Au4Zn (I4/mmm) / r²SCAN / room-temperature resistivity: 6.7 uOhm cm
Zn2HgO3 (R-3m) / HSE06 / calculated smallest valence-to-conduction band gap at the same k-point: 2.249 eV